Within r2SCAN, TiTaAl2 in Cmmm is found to have a volume of 16.3 Å^3/atom.
Within PBEsol, barium aluminum sulfide in I422, #97 is found to have a lowest optical phonon frequency at Γ (imaginary shown as negative) of 45.62 cm-1, a mean electronic dielectric constant ε_∞ of 4.657, a directionally averaged linear coefficient of thermal expansion (CTE) at 300 K of 13.12 ppm/°C, a linear thermal expansivity normal to the c-axis at 300 K of 16.82 ppm/°C, a CTE ∥ c at 300 K of 5.705 ppm/°C and a Grüneisen parameter at 300 K of 0.950.